Simulation summary

[TASK on r2SCAN geometries] diamond (Fd-3m) with In on 1.56% of the C sites (2.8×10²¹ cm⁻³), periodic array of neutral dopants, at the undoped r2SCAN lattice, no spin-orbit coupling (remark: not checked against measurements; its carriers are neither clearly free nor bound; the valence band edge is ill-defined): computed first moment of the minority-spin In p-derived in-gap band, measured from the VBM = 0.53 eV, computed minority-spin In p in-gap band minimum relative to the VBM = 0.11 eV, computed minority-spin In p gap-level top, E − E_VBM = 0.94 eV, occupation of the in-gap In p level in the minority-spin channel = 92 %, localisation on In of the minority-spin In p defect level in the gap = 27 %